First-principles data

At the r2SCAN+rVV10 with HSE06 band edges level, Ag2O(100) (Pn-3m) with a SrTe(100) (Fm-3m) overlayer shows a valence-band offset (SrTe minus Ag2O) of 0.684 eV and a conduction-band offset (SrTe minus Ag2O) of 1.85 eV.

According to DFT-r2SCAN, Ga2GeTe (space group I-42d, #122) has a volumetric mass density of 5.32 g/cc, an energy relative to competing phases of -19 meV atom⁻¹ and a cohesive energy per atom of 3.20 eV/atom.